Calculated properties

Mg4VRh5 (P4/mmm) / r²SCAN / formation energy per atom: -0.49 eV atom⁻¹
SrLaAsO (Pmc21) / r2SCAN+rVV10 / formation energy per atom: -2.32 eV atom⁻¹